{"formula": "Sc3GaN4", "sg": "C2/c", "xc": "PW91", "remark": "doubtful: it includes the strain energy of another functional's geometry", "energy relative to the ordered Pmmm structure [meV atom⁻¹]": 3.010}
{"formula": "CoNi2RhAl4", "sg": "Imma", "xc": "DFT (LDA)", "remark": "doubtful: it includes the strain energy of another functional's geometry", "energy relative to the ordered Pmmm structure [meV atom⁻¹]": 14.52}
{"formula": "CsCdI2Br", "sg": "C2", "xc": "DFT-r2SCAN", "remark": "doubtful: it includes the strain energy of another functional's geometry", "energy relative to the ordered Pmmm structure [meV atom⁻¹]": 8.223}
{"formula": "ScIn2AlN4", "sg": "C2", "xc": "PBE0", "remark": "doubtful: it includes the strain energy of another functional's geometry", "energy relative to the ordered Pmmm structure [meV atom⁻¹]": -23.65}
{"formula": "Cs2Pb2Cl3Br3", "sg": "P4mm", "xc": "DFT-PBEsol", "energy relative to the ordered Pmmm structure [meV atom⁻¹]": 4.426}
{"formula": "Ti2CN", "sg": "Pmm2", "xc": "TPSS", "remark": "doubtful: it includes the strain energy of another functional's geometry", "energy relative to the ordered Pmmm structure [meV atom⁻¹]": -10.31}
{"formula": "CsGeI2Br", "sg": "Fmmm", "xc": "RPBE", "remark": "doubtful: it includes the strain energy of another functional's geometry", "energy relative to the ordered Pmmm structure [meV atom⁻¹]": 7.691}
{"formula": "Co3Ni3Cd2N2", "sg": "P4mm", "xc": "BLYP", "remark": "doubtful: it includes the strain energy of another functional's geometry", "energy relative to the ordered Pmmm structure [meV atom⁻¹]": -10.72}
{"formula": "TiAl", "sg": "Pmm2", "xc": "PET-OMat-S (machine-learned potential)", "energy relative to the ordered Pmmm structure [meV atom⁻¹]": -28.59}
{"formula": "Mg2Co3Ni3C2", "sg": "P-4m2", "xc": "DFT (LDA)", "remark": "doubtful: it includes the strain energy of another functional's geometry", "energy relative to the ordered Pmmm structure [meV atom⁻¹]": 11.12}